First-principles data

HgCdAg<sub>2</sub>As<sub>2</sub>S<sub>6</sub> in #1; rVV10; calculated electronic band gap 1.3 eV